## MoS2, recoiling Mo atom, 2H polytype, bonded to 6 S, 150-atom cell at 0 K, at r2SCAN+rVV10's lattice, kicked along [-1 0.5 0.5 0.29], 24° from pointing at a bonded neighbour, on a line that passes 1.0 Å from the S atom 2.2 Å ahead, one trajectory after a recoil of 20.6 eV
r2SCAN molecular dynamics results
kinetic energy of the primary knock-on atom at 6.56 fs: 18.24 eV
kinetic energy of the primary knock-on atom at 10.36 fs: 14.89 eV
kinetic energy of the primary knock-on atom at 14.64 fs: 10.52 eV
kinetic energy of the primary knock-on atom at 21.34 fs: 6.21 eV
kinetic energy of the primary knock-on atom at 30.1 fs: 4.52 eV
kinetic energy of the primary knock-on atom at 46.75 fs: 3.14 eV

## AlAs [F-43m], recoiling As atom, bonded to 4 Al, 144-atom cell at 0 K, kicked about 3° off [-1-1-1], 3° from pointing at a bonded neighbour, on a line that passes 0.1 Å from the Al atom 2.5 Å ahead, one trajectory after a recoil of 11.9 eV
r2SCAN molecular dynamics results
kinetic energy of the primary knock-on atom at 7.12 fs: 10.68 eV
kinetic energy of the primary knock-on atom at 9.26 fs: 9.69 eV
kinetic energy of the primary knock-on atom at 13.95 fs: 6.64 eV
kinetic energy of the primary knock-on atom at 19.43 fs: 3.24 eV
kinetic energy of the primary knock-on atom at 26.92 fs: 1.16 eV
kinetic energy of the primary knock-on atom at 40.55 fs: 0.22 eV

## ordered In0.5Ga0.5As, Ga recoil, single 11.9 eV PKA trajectory in CuAu-ordered zinc blende, 144-atom cell, T = 0 K, struck atom bonded to 4 As, kick [0.33 -1 -0.5] at 25° from the nearest bond, line passing 1.0 Å from the As atom 2.3 Å ahead
r2SCAN molecular dynamics results
kinetic energy of the primary knock-on atom at 6.96 fs: 11.04 eV
kinetic energy of the primary knock-on atom at 8.99 fs: 10.37 eV
kinetic energy of the primary knock-on atom at 13.29 fs: 8.26 eV
kinetic energy of the primary knock-on atom at 18.23 fs: 5.43 eV
kinetic energy of the primary knock-on atom at 27.94 fs: 3.45 eV
kinetic energy of the primary knock-on atom at 40.45 fs: 2.87 eV

## BN [F-43m, No. 216], B recoil, primary knock-on atom with 4 bonds to N, given 35.7 eV of kinetic energy along [-1 -0.72 0.65], 11° from head-on with a bonded neighbor, aimed 0.3 Å wide of the N atom 1.5 Å ahead, one 184-atom simulation at 0 K
r2SCAN molecular dynamics results
kinetic energy of the primary knock-on atom at 2.23 fs: 26.49 eV
kinetic energy of the primary knock-on atom at 3.15 fs: 14.53 eV
kinetic energy of the primary knock-on atom at 4.73 fs: 3.58 eV
kinetic energy of the primary knock-on atom at 6.76 fs: 4.59 eV
kinetic energy of the primary knock-on atom at 10.13 fs: 3.95 eV
kinetic energy of the primary knock-on atom at 15.3 fs: 0.21 eV